Compound & Space group & System & Method & Remark & Result \\
\hline
tungsten carbide & #187 & one excess In atom, occupying a C site after displacing its C atom & r2SCAN & - & Bader charge on In 0.10 e; In magnetic moment 0 μ_B; relaxation volume 22.0 Å³; nearest In–C separation 2.07 Å; nearest In–W separation 2.34 Å \\
clean bixbyite In2O3(111) surface & - & surface In atom (bonded to 5 O, and to O of the adsorbate; 0.9 Å below the adsorbate-free surface's top heavy atom) beside intact adsorbed acetic acid, at a coverage of 0.56/nm² & r²SCAN on r²SCAN+rVV10 geometries & at best metastable, as a reacted form is lower & Bader charge on In in the ground state 1.93 e; Bader charge on core-ionised In, counting the hole's positive charge 2.37 e \\